Within PBEsol0+SOC, ordered Sr0.5Ca0.5ScPO (space group Pm) is found to have a volume of 22.0 Å³ per atom.